Relaxed structures from a DFT study of the aqueous cleavage of the Si-O bond of Si(OH)-O at a corner of the cage Si4O6, whose other corners bear H (a cluster model of SiO2) by water (helped by H3PO4); 3 further explicit waters

They can include metastable forms and fragments. Learned potentials proposed many of the starting structures.

The reactants' complex (15 H, 15 O, 1 P and 4 Si atoms, singlet), relaxed in B3LYP-D4 in a continuum of water:
35
pbc="F F F"
O 1.678 -0.77 1.758
Si 1.448 0.645 1.08
O 2.414 1.839 1.673
Si 2.255 3.377 1.076
O 2.442 3.212 -0.565
Si 1.478 2.133 -1.366
O -0.081 2.58 -0.981
Si -0.484 2.714 0.63
O 0.645 3.736 1.27
O -0.11 1.22 1.261
O 1.691 0.694 -0.564
O -2.13 1.199 -2.456
O -0.297 -2.393 1.593
P -1.756 -1.999 1.557
O -2.628 -2.963 2.483
O -1.938 -0.592 2.295
O -2.429 -2.007 0.217
O 0.963 -3.804 -0.359
O 0.988 -1.68 -2.025
O -1.519 -1.288 -2.028
H 0.918 -1.447 1.731
H 3.156 4.345 1.681
H 1.72 2.051 -2.797
H -1.864 3.113 0.856
H -2.159 1.429 -3.398
H -1.454 1.787 -2.065
H 1.081 -2.472 -1.43
H 1.816 -4.079 0.011
H -1.343 0.116 1.956
H 1.374 -0.933 -1.53
H -2.265 -3.108 3.373
H -1.736 -0.31 -2.194
H -0.489 -1.419 -2.04
H 0.485 -3.367 0.389
H -1.869 -1.56 -1.094

The products' complex (15 H, 15 O, 1 P and 4 Si atoms, singlet), relaxed in B3LYP-D4 in a continuum of water:
35
pbc="F F F"
O 2.915 -2.932 -0.569
Si 1.669 -1.923 -0.821
O 1.723 -1.271 -2.331
Si 0.595 -1.265 -3.528
O -0.305 -2.632 -3.268
Si -1.02 -2.781 -1.779
O -1.941 -1.431 -1.615
Si -1.763 0.075 -2.278
O -0.445 -0.018 -3.271
O -1.504 1.181 -1.113
O 0.225 -2.709 -0.707
O 0.951 1.79 -0.368
O 0.698 3.425 1.671
P 0.273 2.955 3.113
O -1.252 2.56 3.07
O 1.097 1.656 3.455
O 0.512 4.029 4.099
O 1.765 -0.725 0.263
O 0.242 -0.587 2.385
O -2.02 0.585 1.518
H 3.029 -3.706 -1.143
H 1.202 -1.21 -4.851
H -1.8 -4.003 -1.628
H -2.973 0.424 -3.022
H 1.507 2.2 -1.049
H -0.564 1.447 -0.881
H 0.787 2.742 0.935
H -1.543 1.826 2.444
H 0.779 0.781 3.066
H 1.356 0.908 -0.173
H 1.214 -0.763 1.102
H -0.663 -0.323 2.073
H 0.128 -1.351 2.971
H -2.92 0.262 1.675
H -1.955 0.787 0.554

An intermediate (15 H, 15 O, 1 P and 4 Si atoms, singlet), relaxed in B3LYP-D4 in a continuum of water:
35
pbc="F F F"
O 1.471 1.832 1.256
Si 0.081 1.386 0.443
O -1.534 1.373 0.997
Si -2.8 1.654 -0.012
O -2.511 0.732 -1.365
Si -1.095 0.96 -2.202
O -1.074 2.579 -2.552
Si -1.175 3.585 -1.223
O -2.653 3.219 -0.537
O -0.061 3.048 -0.178
O 0.112 0.699 -1.117
O -0.617 -2.966 -1.697
O 0.348 -0.216 1.175
P -0.501 -1.417 1.606
O -1.535 -1.796 0.484
O 0.361 -2.56 2.031
O -1.434 -0.963 2.806
O 1.762 -1.555 -1.427
O 2.676 -2.176 0.864
O 3.486 0.071 1.781
H 1.73 2.75 1.086
H -4.095 1.374 0.595
H -0.994 0.113 -3.385
H -1.075 4.993 -1.594
H -1.111 -2.727 -2.499
H -0.654 -3.935 -1.65
H -1.839 -0.088 2.641
H 1.295 -0.698 -1.309
H 3.636 0.055 2.739
H 1.836 -2.406 1.383
H -1.17 -2.232 -0.345
H 2.752 0.723 1.637
H 2.336 -1.939 -0.092
H 1.022 -2.179 -1.603
H 3.024 -1.289 1.265

An intermediate (15 H, 15 O, 1 P and 4 Si atoms, singlet), relaxed in B3LYP-D4 in a continuum of water:
35
pbc="F F F"
O -0.563 -2.039 -1.128
Si 0.391 -0.788 -0.628
O 1.45 -1.081 -1.986
Si 2.817 -0.292 -2.348
O 3.756 -0.361 -0.971
Si 2.98 0.062 0.428
O 2.413 1.6 0.149
Si 1.489 1.886 -1.196
O 2.375 1.315 -2.465
O 0.178 0.876 -1.038
O 1.631 -0.878 0.524
O -2.032 0.871 -2.932
O -1.902 1.683 0.485
P -1.992 0.283 1.208
O -2.052 0.493 2.727
O -3.347 -0.364 0.845
O -0.791 -0.544 0.79
O 1.071 -1.742 3.125
O -3.802 -0.683 -1.605
O 0.067 0.565 4.001
H -1.338 -2.212 -0.575
H 3.53 -0.759 -3.532
H 3.824 -0.03 1.612
H 1.093 3.281 -1.338
H -1.742 0.497 -3.779
H -1.22 0.939 -2.395
H -1.178 1.669 -0.188
H -1.126 0.564 3.265
H -3.537 -0.503 -0.18
H 1.25 -1.525 2.184
H 1.921 -2.041 3.483
H -3.64 -1.606 -1.857
H -3.142 -0.144 -2.123
H 0.642 1.288 3.703
H 0.529 -0.281 3.734

An intermediate (15 H, 15 O, 1 P and 4 Si atoms, singlet), relaxed in B3LYP-D4 in a continuum of water:
35
pbc="F F F"
O -1.024 2.433 1.016
Si 0.224 1.327 0.812
O 0.526 0.295 -0.54
Si 2.05 -0.097 -1.028
O 2.762 1.298 -1.546
Si 2.722 2.555 -0.443
O 3.61 1.975 0.848
Si 2.965 0.644 1.591
O 2.858 -0.504 0.373
O 1.419 1 1.975
O 1.191 2.645 0.067
O -0.862 0.093 1.427
O -1.535 -0.225 -2.072
P -2.52 -1.344 -1.579
O -3.453 -1.611 -2.832
O -3.492 -0.734 -0.534
O -1.838 -2.576 -1.091
O -0.628 -2.353 1.201
O 1.884 -3.025 1.238
O -3.462 1.739 -0.014
H -0.778 3.333 0.753
H 2.072 -1.167 -2.017
H 3.292 3.78 -0.993
H 3.766 0.171 2.714
H -1.453 0.359 2.144
H -1.051 -2.528 0.299
H -0.744 -0.052 -1.477
H -3.039 -2.111 -3.558
H -3.463 0.291 -0.36
H 0.347 -2.633 1.174
H -0.689 -1.292 1.334
H 2.384 -2.239 0.935
H 2.128 -3.739 0.628
H -2.588 2.013 0.365
H -3.58 2.279 -0.811

An intermediate (15 H, 15 O, 1 P and 4 Si atoms, singlet), relaxed in B3LYP-D4 in a continuum of water:
35
pbc="F F F"
O 1.202 -2.914 0.292
Si 0.606 -1.746 -0.709
O 1.29 -1.042 -2.082
Si 0.373 -0.39 -3.276
O -0.515 -1.633 -3.918
Si -1.397 -2.51 -2.805
O -2.441 -1.391 -2.143
Si -1.728 -0.114 -1.358
O -0.737 0.574 -2.497
O -0.721 -0.797 -0.243
O -0.355 -2.904 -1.623
O 1.995 1.934 -0.617
O -0.443 2.277 0.333
P -0.556 2.873 1.789
O -1.763 2.091 2.426
O 0.77 2.485 2.55
O -0.78 4.332 1.854
O 1.773 -0.61 0.259
O 1.177 -0.117 2.788
O -1.447 -0.518 2.368
H 0.816 -3.787 0.124
H 1.146 0.337 -4.276
H -2.102 -3.63 -3.419
H -2.712 0.796 -0.793
H 2.673 2.445 -0.143
H 2.136 2.123 -1.559
H 0.481 2.215 -0.05
H -1.697 1.084 2.412
H 0.963 1.503 2.656
H 1.88 0.304 -0.115
H 1.605 -0.502 1.241
H 0.244 -0.431 2.876
H 1.675 -0.467 3.543
H -2.134 -1.121 2.692
H -1.279 -0.749 1.424

The reactants' complex (15 H, 15 O, 1 P and 4 Si atoms, singlet), relaxed in B3LYP-D4 in a continuum of water:
35
pbc="F F F"
O -0.249 -1.534 -1.068
Si 1.102 -0.691 -0.968
O 1.975 -0.665 -2.358
Si 3.383 0.218 -2.391
O 4.271 -0.361 -1.115
Si 3.586 -0.356 0.395
O 3.116 1.215 0.645
Si 2.137 1.935 -0.48
O 2.926 1.744 -1.924
O 0.823 0.913 -0.595
O 2.159 -1.189 0.207
O -2.418 -0.752 -2.818
O -1.769 1.386 0.082
P -2.316 0.365 1.161
O -2.122 0.976 2.581
O -3.856 0.39 0.977
O -1.672 -0.983 1.004
O 0.482 -1.696 2.648
O -4.638 -0.476 -1.276
O 0.289 0.891 3.436
H -0.882 -1.42 -0.28
H 4.075 0.171 -3.668
H 4.443 -0.891 1.441
H 1.774 3.308 -0.169
H -1.645 -1.038 -2.293
H -2.169 0.117 -3.168
H -0.811 1.296 -0.149
H -1.151 0.983 2.931
H -4.195 0.022 0.066
H 1.176 -1.756 1.969
H -0.343 -1.563 2.13
H -5.043 -1.355 -1.208
H -3.83 -0.597 -1.843
H 0.882 1.442 2.902
H 0.51 -0.048 3.195
